[PBEsol] MgRuGa [I4mm], (110) surface, 11.2 Å film: density of states within about 0.2 eV of the Fermi level = 0.646 states/eV per atom
[r2SCAN] Ga-III [I4/mmm], (001) surface, 11.2 Å film (remark: doubtful): density of states within about 0.2 eV of the Fermi level = 0.320 states/eV per atom
[HSE06] GaAgSc, (100)-oriented film, about 9 Å thick ({11-20} on the underlying hexagonal axes), with Mg for the outermost Ag: density of states within about 0.2 eV of the Fermi level = 0.554 states/eV per atom
[vdW-DF2] orthorhombic NiCoFe2 (110) [Pmmm, #47], 4.0 Å film: density of states within about 0.2 eV of the Fermi level = 1.009 states/eV per atom, spin polarisation near the Fermi level = -63.53 %, largest spin moment on one atom = 2.836 μB
[PBEsol] Mn5Fe2Ni3 [Cmmm], (110) surface, 9.3 Å film (remark: doubtful): density of states within about 0.2 eV of the Fermi level = 1.037 states/eV per atom, spin polarisation near the Fermi level = 15.63 %, largest spin moment on one atom = 3.670 μB
[HISS] rhombohedral In3Se (10-10) [R-3m, #166], 5.7 Å film: density of states within about 0.2 eV of the Fermi level = 0.261 states/eV per atom
[optPBE-vdW] rhombohedral AlPtLa2 (11-20) [R3m, #160], 6.8 Å film: density of states within about 0.2 eV of the Fermi level = 1.107 states/eV per atom
[r2SCAN] tetragonal Ag5MgCa (100) [I-4m2, #119], 7.1 Å film (remark: doubtful): density of states within about 0.2 eV of the Fermi level = 0.284 states/eV per atom
[HSE06] tetragonal InAu2Hf2 (101) [P42/mnm, #136], 10.2 Å film: density of states within about 0.2 eV of the Fermi level = 0.431 states/eV per atom
[HSE06] Zr3VIn2C2 [P3m1], (11-20) surface, 6.5 Å film: density of states within about 0.2 eV of the Fermi level = 0.450 states/eV per atom
[PBEsol] ScPtNiGa [P63mc], (10-10) surface, 7.2 Å film: density of states within about 0.2 eV of the Fermi level = 0.564 states/eV per atom
[r²SCAN+D3(BJ)] monoclinic GaInAu3Sb (100) [P21/m, #11], 7.7 Å film (remark: doubtful): density of states within about 0.2 eV of the Fermi level = 0.334 states/eV per atom